Computed values

compound	symmetry	system	theory	remark	result	expt.
tetragonal Cd3MgS3Se	P4/mmm, tetragonal	-	DFT (LDA)	-	computed bandgap 0.0 eV	-
monoclinic Pt2AgAuGa4	Pm, monoclinic	(010) in-plane biaxial strain of +2%	DFT-PBEsol	-	N(E) within ~0.2 eV of EF 0.240 states/eV per atom; mean in-plane stress (negative in compression) 1.980 GPa	-
rhombohedral CClN	R3m, rhombohedral	-	TASK	-	computed bandgap 7.4 eV	-
tetragonal MgGa2Te4	I422, tetragonal	pressure: 2 GPa	hybrid DFT (HSE06)	-	computed minimum vertical band gap 0.212 eV	-
rhombohedral MgMnRu2	R-3m, rhombohedral	-	DFT-PBEsol	-	mass per unit volume 8.761 g/cm³; average nearest-neighbour interatomic distance 2.579 angstrom; cell parameter a 4.230 angstrom; cell length c 10.33 angstrom; average distance from the Ru site to its 8 nearest neighbors 2.587 angstrom	-
C40 tungsten silicide	-	uniaxially strained by -1.6% along [1-100]	DFT (r2SCAN)	-	cell parameter a 4.528 angstrom; cell length c 6.645 angstrom; mass per unit volume 10.05 g/cm³; average nearest-neighbour interatomic distance 2.565 angstrom; minimum first-shell distance around W 2.575 angstrom; distance from W to its farthest first-shell neighbor 2.662 angstrom	unstrained WSi2 (CrSi2 type (C40), P6222): density 10.12 g/cm³ (X-ray density); unstrained WSi2 (CrSi2 type, hexagonal, P6222): a = 4.614, c = 6.414 Å (300 K)
rhombohedral PbSnZn2Se4	R3m, rhombohedral	-	PET-OMat-S (machine-learned potential)	doubtful: it relaxed to a cell whose proportions differ from the given one's by over 8%	mean atomic volume 28 Å3/atom	-
monoclinic InGeBi	Cm, monoclinic	-	PBEsol+D3(BJ)	-	N(E) within ~0.2 eV of EF 0.458 states/eV per atom	-
GeIn2Te4	I-4	-	PET-MAD-S 1.6 (machine-learned potential)	-	lowest optical phonon frequency at Γ (imaginary shown as negative) 30.52 cm-1	-
monoclinic K2N2Cl	C2/m, monoclinic	uniaxially strained by +1.5% along [100]	DFT (r2SCAN)	-	mean atomic volume 24 Å3/atom	-
rhombohedral PdNiF6	R-3, rhombohedral	+−+− spin arrangement	LDA+U	-	net spin moment 0.0 Bohr magnetons per atom	PdNiF6 (LiSbF6 type, R-3): saturation moment per atom 0.177 μB (4.2 K, magnetization vs 1/H)
trigonal Zr3CN2	P-3m1, trigonal	-	DFT-PBEsol	-	E_f -1.5 eV atom⁻¹	-